Simulation summary

K2NaGaH6 [Fm-3m] was studied in HSE06, where its calculated minimum direct energy gap equals 2.50 eV.
KTcO(PO4) [Pna21] was studied in r²SCAN, where its calculated minimum direct energy gap equals 1.45 eV.